{"formula": "CGe₂Si₃", "sg": "I-4m2", "xc": "DFT (LDA)", "volume [A^3/atom]": 17}
{"formula": "Cu₂GaInO₄", "sg": "P-3m1", "xc": "SevenNet-l3i5 (machine-learned potential)", "volume [A^3/atom]": 13}
{"formula": "BeTa₂", "sg": "I4/mcm", "xc": "PET-OMAD-S (machine-learned potential)", "volume [A^3/atom]": 14}
{"formula": "Ca₆GeO₂Sn", "sg": "Fm-3m", "xc": "TPSS", "volume [A^3/atom]": 22}
{"formula": "AsMg₆P₂Sb", "sg": "C2/m", "xc": "PBE+D3(BJ)", "volume [A^3/atom]": 23}
{"formula": "lithium bismuthide (Li₃Bi)", "sg": "Immm", "xc": "DFT-PBEsol", "volume [A^3/atom]": 18}
{"formula": "orthorhombic CuO₂Sr", "xc": "DFT (LDA)", "volume [A^3/atom]": 14}
{"formula": "CuInNi", "sg": "P3m1", "xc": "PET-OMat-S (machine-learned potential)", "volume [A^3/atom]": 14}